- 4H-SiC (P6_3mc), P substitutional on Si neighboring a vanadium substitutional on Si, 4H polytype, charge 0, spin 1, on the quasi-cubic site of Si and the quasi-cubic site of Si, about C1 symmetry, nucleus: Si with 4 C at 1.85 to 1.90 Å, 3.09 Å from the atom with the most spin: hybrid DFT (HSE06) (remark: the isotropic part lacks core polarization) isotropic ²⁹Si hyperfine coupling a -15.2 MHz, axial ²⁹Si hyperfine coupling b (A∥ = a + 2b) -1.08 MHz
- zinc-blende SiGe (F-43m), P on Ge's site next to interstitial O, an ordered alloy, charge 0, spin 1/2, about Cs symmetry, nucleus: Si with 4 Ge at 2.40 to 2.41 Å, 5.99 Å from the atom with the most spin, mean of 2 alike: r²SCAN on HSE06 geometries (remark: this charge is never the stable one; probably depends on the cell's size; sensitive to the k-mesh; the isotropic part lacks core polarization) isotropic ²⁹Si hyperfine coupling a -21.7 MHz, axial ²⁹Si hyperfine coupling b (A∥ = a + 2b) -1.04 MHz